Simulation summary

SOGGA predicts that Mg₃Ag₄Al (I4/mmm) (remark: doubtful: it includes the strain energy of another functional's geometry) has an energy of formation of -0.22 eV/atom.

PBEsol gives PdAu₅Cu₄ (Cmmm) a calculated band gap of 0.00 eV.

mBEEF gives Co substituting for Fe (next to 8 Fe) in Fe3Ir (Fm-3m) (1 in 24) a density of states within about 0.4 eV of the Fermi level of 0.518 states/eV per atom, a spin polarisation near the Fermi level of -22.29 %, a net spin moment of the cell of 75.69 μB and a largest spin moment on one atom of 3.048 μB.

HSE06 predicts that the (110) surface of MnNi2Ga3 (P4/mmm) (3.9 Å film) has a calculated band gap of 0.00 eV.

MS-PBEl gives Nb₂Pt₂S₇Br (Cm) (dopants far apart) (remark: doubtful: the average over energy may be far from the value at the Fermi level itself, and can even change the other way) a density of states within about 0.4 eV of the Fermi level of 0.361 states/eV per atom.

PBEsol predicts that Au substituting for Pd (8-fold site) in BaPd3Ga4 (P4/mmm) (16.7% Au) has a density of states within about 0.4 eV of the Fermi level of 0.440 states/eV per atom.

HISS predicts that HfTa₃C₂ (P3̄m1) has a density of states within about 0.4 eV of the Fermi level of 0.291 states/eV per atom, a shear modulus (Hill average) of 183.7 GPa, a Young's modulus (Hill average) of 444.8 GPa, an elastic constant C11 of 546.9 GPa, an elastic constant C12 of 111.4 GPa and an elastic constant C13 of 115.5 GPa.

r²SCAN predicts that the IrCo₂Ag (112̄0) surface (R3̄m) (slab thickness = 4.0 Å) has a density of states within about 0.2 eV of the Fermi level of 0.699 states/eV per atom, a spin polarisation near the Fermi level of -36.71 % and a largest spin moment on one atom of 2.129 μB.

HSE06 gives Ga substituting for Si (site 5 of 6) in Ti3VSi8 (C2) (1 in 24) a substitution energy of -0.07 eV.

PBEsol gives In replacing Ti (InTi) in Ruddlesden–Popper Sr₃Ti₂O₇ (I4/mmm) (on 1 of 8 sublattice sites) (remark: doubtful: the moment doesn't fit the electron count, so bands are partly filled on this k-mesh) a net spin moment of the cell of 0.773 μB and a largest spin moment on one atom of 0.072 μB.

r²SCAN gives Co replacing Rh (CoRh) (site 2 of 3) in Ca₂RuRh₃Si₄ (P4̄m2) (on 1 of 12 sublattice sites) a density of states within about 0.4 eV of the Fermi level of 0.376 states/eV per atom.

r²SCAN+rVV10 gives Ba4Ni (Fdd2) a density of states within about 0.4 eV of the Fermi level of 0.937 states/eV per atom.